Calculated properties

HSEsol gives PbHgTe2 (space group R-3m) a computed bandgap energy of 0.0 eV.

HSE06 gives ZrSe2 (space group P-3m1) (+2% uniaxial strain along [1-100]) (remark: doubtful: the step to a band edge, which was taken from another method's bands, may not hold here) a computed bandgap energy of 0.6 eV. When unstrained ZrSe2 (P-3m1) is measured, the band gap is 1.2 eV.

PBE+D3(BJ) predicts that Mg3Zn2O5 (space group R-3m) has a computed bandgap energy of 2.3 eV.

PBE predicts that InBN2 (space group No. 8) has a computed bandgap energy of 0.9 eV.

PBEsol predicts that CsSrBr3 (space group Pnma) (-2.25% uniaxial strain along [010]) has a computed bandgap energy of 4.6 eV.

GLLB-SC predicts that a sheet of ordered W0.5Mo0.5Se2 (in-plane strain: +0.5%, biaxial) has a computed bandgap energy of 2.1 eV.

PBEsol gives a sheet of CrBr3 (chromium bromide) (in-plane strain: +1%, biaxial) a computed bandgap energy of 1.4 eV.

HSE06 gives KBa3Ru2O9 (potassium barium ruthenium oxide) (space group No. 194) a computed bandgap energy of 0.0 eV.

PBEsol predicts that CdB2HfO6 (space group No. 148) ((0001) in-plane biaxial strain of +1.6%) has a computed bandgap energy of 3.8 eV.

MS2 predicts that PbGeTi2O6 (space group No. 107) has a computed bandgap energy of 2.0 eV.

GW (G0W0@PBE) gives SrTiO3 (space group R3m) a computed bandgap energy of 3.7 eV. Measurements on SrTiO3 (perovskite) find a band gap of 3.2 eV (approximate value).

PBEsol predicts that ScAl3B2N6 (space group No. 1) has a computed bandgap energy of 2.6 eV.